First-principles data

formula	space group	lab value	functional	thermal expansion along c at 300 K by r2SCAN [10⁻⁶/K]
rhombohedral LiNbO<sub>3</sub>	R3c	linear thermal expansion coefficient 4.1 10⁻⁶/K (trigonal, along c, 300 K)	r2SCAN, quasi-harmonic to first order	6.0